Calculated properties

crystal	space group	functional	result
orthorhombic Mo5V3	Cmmm	AM05	density of states within about 0.2 eV of the Fermi level 0.542 states/eV per atom
tetragonal NbAlW2Ru4Co8	I4mm	SevenNet-l3i5 (machine-learned potential)	lowest optical phonon at the zone centre (negative if imaginary) -74.19 cm⁻¹